reduced-density amorphous InGaZnO$_4$ (ρ = 4.75 g cm⁻³), O atom (neighbours Ga at 1.84 Å (which has 3 O), In at 2.12 Å (5 O), In at 2.13 Å (6 O); 2.94 Å from the defect) at an O vacancy (charge 0; the missing O was bonded to 2 Ga and 1 Zn; nearest metals Zn at 1.3 Å, Ga at 1.6 Å, Ga at 1.7 Å, Ga at 3.5 Å and In at 3.8 Å), broadening width 1 eV, energies corrected to reproduce the experimental peak in ZnO by r2SCAN with a full core hole (remark: not checked against measurements; a learned potential made the glass) => O K-edge absorption intensity at the top of peak 1 of 3 (as a cross section) 0.90 Mb, O K-edge absorption cross section at the 2nd of 3 peaks 0.92 Mb, O K-edge XAS peak height (absolute cross section, 3rd of 3 peaks) 0.73 Mb